First-principles data

ωB97M-V//r²SCAN+rVV10 run on amorphous Al₂O₃ surface bearing 7.2 OH groups per nm², reaction SiMe2(nBu)(NMe2) → SiMe2(nBu)* + NMe2* (SiMe2(nBu)(NMe2) = butyl(dimethylamino)dimethylsilane), supercell area of 2.22 nm² (remark: not checked against measurements; one patch of a glass that a learned potential made; the slab has a lower form) finished: reaction energy before product desorption, relative to the separated reactants = -0.10 eV
rev-vdW-DF2 run on *Al(N(CH₃)₂)3F → *Al(N(CH₃)₂)3 + *F on IrAl(110) (Al/Ir termination) (remark: this method puts whole depositions too far uphill) finished: reaction energy relative to isolated adsorbed species, without coadsorbate interactions = 0.47 eV